Computed values

According to DFT (r2SCAN), HfAs₂O₇ (#14) has an elastic shear modulus of 28 GPa and a tensile modulus of 57 GPa.
According to DFT (r2SCAN), Ta₂Co₃Ga (#194) has an elastic shear modulus of 89 GPa and a tensile modulus of 232 GPa.
According to DFT (r2SCAN), YMnBi₂ (#164) has an elastic shear modulus of 27 GPa and a tensile modulus of 69 GPa.
At the r²SCAN+rVV10 level, PtBiSb (#198) shows an elastic shear modulus of 50 GPa and a tensile modulus of 130 GPa.
At the DFT (r2SCAN) level, Mn₂Co₁₁Pt₇ (#2) shows an elastic shear modulus of 82 GPa and a tensile modulus of 217 GPa.
According to DFT (r2SCAN), Li₂Ti₂Ge₂O₉ (#165) has an elastic shear modulus of 56 GPa and a tensile modulus of 146 GPa.
At the r²SCAN+rVV10 level, Er10ZrCoNi7Bi11 (P1) shows an elastic shear modulus of 51 GPa and a tensile modulus of 129 GPa.
According to r²SCAN+U+rVV10, TaVO₅ (#15) has an elastic shear modulus of 47 GPa and a tensile modulus of 112 GPa.
According to DFT (r2SCAN), GdAsO₄ (#14) has an elastic shear modulus of 54 GPa and a tensile modulus of 141 GPa.
According to r²SCAN+rVV10, ordered Sn₀.₁₂₅Ge₀.₇₅Si₀.₁₂₅ (#111) has an elastic shear modulus of 50 GPa and a tensile modulus of 122 GPa.
According to DFT (r2SCAN), Li₂IrO₃ (#11) has an elastic shear modulus of 69 GPa and a tensile modulus of 176 GPa.
At the DFT (r2SCAN) level, spinel AlV₂O₄ (#227) shows an elastic shear modulus of 91 GPa and a tensile modulus of 239 GPa.
According to DFT (r2SCAN), InSiO2(AsO4) (C2) has an elastic shear modulus of 44 GPa and a tensile modulus of 111 GPa.
At the DFT (r2SCAN) level, HfBi (#129) shows an elastic shear modulus of 15 GPa and a tensile modulus of 38 GPa.
At the DFT (r2SCAN) level, ScNi₄As₂ (#136) shows an elastic shear modulus of 66 GPa and a tensile modulus of 174 GPa.
According to DFT (r2SCAN), Ra3SiO5 (I4/mcm) has an elastic shear modulus of 33 GPa and a tensile modulus of 87 GPa.
According to DFT (r2SCAN), TiVCN (#160) has an elastic shear modulus of 204 GPa and a tensile modulus of 491 GPa.
According to DFT (r2SCAN), Sc₂Hf₆Ga₃C₄Br (#187) has an elastic shear modulus of 98 GPa and a tensile modulus of 237 GPa.
At the DFT (r2SCAN) level, BaLuHO₂ (#154) shows an elastic shear modulus of 52 GPa and a tensile modulus of 132 GPa.
According to DFT (r2SCAN), Ti₃Pt₇Cu₄ (#65) has an elastic shear modulus of 99 GPa and a tensile modulus of 258 GPa.
At the DFT (r2SCAN) level, skutterudite BaRu₄Sb₁₂ shows an elastic shear modulus of 57 GPa and a tensile modulus of 143 GPa.
According to r²SCAN+rVV10, Zr₃Te₄ (#164) has an elastic shear modulus of 33 GPa and a tensile modulus of 82 GPa.
At the DFT (r2SCAN) level, Fe₂In₂O₇ (#227) shows an elastic shear modulus of 105 GPa and a tensile modulus of 273 GPa.
At the r²SCAN+rVV10 level, Li₂MgBr₄ (#69) shows an elastic shear modulus of 19 GPa and a tensile modulus of 47 GPa.
According to DFT (r2SCAN), Mn₉Ag₂Al₅ (#123) has an elastic shear modulus of 58 GPa and a tensile modulus of 137 GPa.
At the DFT (r2SCAN) level, Ti₃Ru₄Si (#229) shows an elastic shear modulus of 132 GPa and a tensile modulus of 336 GPa.
According to DFT (r2SCAN), CsSc₂ThAsTe₃ (#164) has an elastic shear modulus of 27 GPa and a tensile modulus of 68 GPa.
According to r²SCAN+rVV10, ScSiS₃ (#148) has an elastic shear modulus of 23 GPa and a tensile modulus of 56 GPa.
According to r²SCAN+rVV10, Zn₂SiO₄ (#148) has an elastic shear modulus of 34 GPa and a tensile modulus of 94 GPa.
According to r²SCAN+U+rVV10, V2O5 (P42/m) has an elastic shear modulus of 53 GPa and a tensile modulus of 131 GPa.
According to r²SCAN+U, MnV₂(PO₄)₂ (#14) has an elastic shear modulus of 50 GPa and a tensile modulus of 127 GPa.
According to r²SCAN+rVV10, BaTa₁₈Mo₁₆As₄ (#123) has an elastic shear modulus of 78 GPa and a tensile modulus of 203 GPa.